Simulation summary

Within ωB97M-V/C-PCM//B3LYP-D4 with no outer waters and a literature proton hydration energy, the dissociation of [Mg(C$_6$H$_5$O$_7$)(H$_2$O)$_3$]⁻ into [Mg(C$_6$H$_5$O$_7$)(OH)(H$_2$O)$_2$]²⁻ and H⁺ in water (ligand, in any protonation state: citrate) (remark: the same calculation in ωB97M-V/SMD missed its lab check) is found to have a pKa at 25 °C of 14.8.
gaseous BCl(OH2) (name: aquachloroboron) was studied in binary-encounter-Bethe (BEB) theory on Hartree-Fock orbitals with an ωB97M-V threshold (remark: this method missed its lab check), where its peak total electron-impact ionization cross section equals 7.08 Å².
The indium-carbon pair (In$_\text{Hf}$–C$_\text{O}$) in monoclinic HfO$_2$ (q = 0, S = 1/2, 3-fold coordinated O site with a mean Hf–O distance of 2.08 Å, approximate C1 symmetry) was studied in DD-PBE0 on HSE06 geometries, where its net spin on all the C atoms equals 0.75 electrons, its net spin on all the Hf atoms equals 0.06 electrons, its net spin on all the In atoms equals 0.00 electrons and its net spin on all the O atoms equals 0.19 electrons.
Indium diffusing by the vacancy mechanism in AlOs (#221) (Al-site substitutional–vacancy pair, vacancy also on the Al site) was studied in DFT (r2SCAN) (remark: in the lowest pair an atom of Os has filled the Al vacancy and left its own site empty), where its Bader charge of In (in the lowest state) equals 0.59 e, its magnetic moment of In (in the lowest state) equals 0 μB, its relaxation volume (in the lowest state) equals 5.2 Å³, its shortest In-Os distance (in the lowest state) equals 2.64 Å and its shortest In-Al distance (in the lowest state) equals 2.90 Å.